Calculated properties

1. substitutional P at the Al site of the Σ5 (310)[001] symmetric tilt grain boundary in CsCl-type NiAl, segregation site: most compressed Al, boundary area per solute atom = 0.78 nm²: r2SCAN (remark: not checked against measurements) E_seg vs. substitutional solute in bulk NiAl (E_seg < 0: segregation favored) -0.45 eV